DFT results

| crystal | system | functional | remark | log k upper limit (base 10, k in s⁻¹) at 300 °C and 100 Pa N2 |
|---|---|---|---|---|
| gas-phase reaction Al(CH3CH(CH2)CH3)2(EtCp) → Al(cyclo[C(CH2)CHCHCHCH])(CH3CH(CH2)CH3)2 + CH3 | - | a collision-limit estimate on ωB97M(2)//PBE0-D3(BJ) with Lindemann falloff | not checked against measurements | -10.6 |
| gas-phase reaction AlH2(Me-amd) → AlH + HMe-amd | HMe-amd: N,N'-dimethylacetamidine, Me-amd: N,N'-dimethylacetamidinate | transition-state theory on ωB97M(2)//PBE0-D3(BJ) with Lindemann falloff | the same calculation in ωB97M-V missed its lab check on main-group rates; the saddle lies below the separated products; a bond opens before this saddle, over an unknown barrier | -11.4 |